Relaxed structures from a DFT study of the aqueous cleavage of the Si-N bond of Si(NH2)3-NH2 (a cluster model of silicon nitride) by HCl; 3 further explicit waters, its parts already together

They can include metastable forms and fragments. Learned potentials proposed many of the starting structures.

The reactants' complex (1 Cl, 15 H, 4 N, 3 O and 1 Si atoms, singlet), relaxed in B3LYP-D4 in a continuum of water:
24
pbc="F F F"
N -2.346 0.008 1.405
Si -1.461 0.786 0.201
N -1.093 -0.38 -1.005
N -2.165 2.3 -0.109
N 0.242 1.271 0.697
Cl 1.665 1.386 -2.146
O 2.878 -1.444 -1.602
O 0.758 -2.369 -0.06
O 1.335 -0.907 2.163
H -2.828 0.512 2.144
H -2.243 -0.983 1.608
H -0.448 -0.072 -1.74
H -1.881 -0.874 -1.425
H -3.162 2.369 -0.305
H -1.649 3.032 -0.594
H 0.268 2.137 1.247
H 0.842 1.417 -0.151
H 2.53 -0.545 -1.823
H 1.526 -2.135 -0.631
H 2.996 -1.881 -2.459
H 1.185 -1.532 1.405
H 0.049 -1.75 -0.365
H 2.297 -0.872 2.275
H 0.706 0.525 1.27

The products' complex (1 Cl, 15 H, 4 N, 3 O and 1 Si atoms, singlet), relaxed in B3LYP-D4 in a continuum of water:
24
pbc="F F F"
N 0.726 -1.723 -2.16
Si -0.235 -1.517 -0.493
N 1.193 -1.803 0.449
N -0.764 0.054 -0.917
N -1.155 3.364 0.428
Cl -1.496 -1.308 1.593
O 2.261 0.792 1.135
O -1.189 -2.818 -0.914
O -0.152 1.618 2.326
H 1.496 -1.053 -2.269
H 1.137 -2.659 -2.256
H 1.939 -2.356 0.026
H 1.059 -2.1 1.413
H -1.193 0.66 -0.226
H 1.957 -0.102 0.843
H -2.08 3.106 0.075
H -1.24 4.314 0.797
H -0.538 3.422 -0.387
H 1.461 1.159 1.577
H -0.541 2.237 1.637
H -1.866 -3.049 -0.261
H -0.279 0.591 -1.632
H 0.108 -1.597 -2.969
H -0.61 0.767 2.184

An intermediate (1 Cl, 15 H, 4 N, 3 O and 1 Si atoms, singlet), relaxed in B3LYP-D4 in a continuum of water:
24
pbc="F F F"
N 2.451 0.837 0.369
Si 0.821 0.335 0.202
N 1.288 -0.834 -1.296
N -0.376 1.148 -0.784
N 0.298 1.474 1.743
Cl -2.279 -0.448 2.674
O -2.729 -0.376 -0.49
O 0.306 -1.03 1.018
O -1.255 -2.23 -1.925
H 2.768 1.531 1.038
H -1.849 -1.672 -1.366
H 1.672 -0.348 -2.113
H 1.981 -1.537 -1.021
H -0.257 1.118 -1.797
H -1.947 0.228 -0.618
H 0.352 2.481 1.559
H 0.892 1.293 2.559
H -0.665 1.261 2.048
H -2.744 -0.502 0.484
H 0.449 -1.358 -1.607
H -0.465 -0.929 1.62
H -0.646 2.096 -0.526
H 3.193 0.563 -0.269
H -1.258 -3.101 -1.5

An intermediate (1 Cl, 15 H, 4 N, 3 O and 1 Si atoms, singlet), relaxed in B3LYP-D4 in a continuum of water:
24
pbc="F F F"
N -0.388 1.175 1.139
Si 0.092 1.171 -0.546
N 0.894 2.497 -1.294
N -0.395 -0.221 -1.493
N 1.787 0.326 -0.085
Cl -2.032 2.167 -1.108
O -2.163 -2.087 -0.407
O 1.408 -2.204 1.325
O -1.1 -1.383 2.053
H 0.361 1.37 1.806
H -1.176 1.781 1.359
H 0.379 3.329 -1.562
H 1.875 2.697 -1.116
H -0.999 0.009 -2.28
H 0.364 -0.811 -1.838
H 2.348 0.898 0.555
H 1.665 -0.597 0.379
H -0.888 -0.452 1.762
H -3.053 -1.749 -0.586
H -1.543 -1.397 -0.784
H 0.487 -1.999 1.63
H 1.308 -2.951 0.716
H 2.374 0.165 -0.91
H -1.605 -1.736 1.286

An intermediate (1 Cl, 15 H, 4 N, 3 O and 1 Si atoms, singlet), relaxed in B3LYP-D4 in a continuum of water:
24
pbc="F F F"
N 0.402 1.301 -0.716
Si -0.369 0.114 0.667
N -2.064 1.146 0.402
N 1.334 -0.851 0.861
N -0.813 -1.033 -0.676
Cl 3.487 0.362 -1.322
O -1.069 -0.778 1.982
O 0.208 1.335 1.764
O 1.197 -1.565 -2.534
H 0.355 2.284 -0.432
H -0.076 1.224 -1.618
H -2.077 1.982 0.993
H -2.867 0.575 0.685
H 2.102 -0.523 0.249
H 1.225 -1.851 0.669
H -1.069 -1.967 -0.353
H 0.477 -1.372 -1.861
H -1.583 -0.728 -1.274
H -1.594 -1.546 1.721
H 1.95 -1.011 -2.243
H 0.025 1.106 2.685
H 1.675 -0.772 1.822
H 1.401 1.108 -0.915
H -2.256 1.458 -0.555
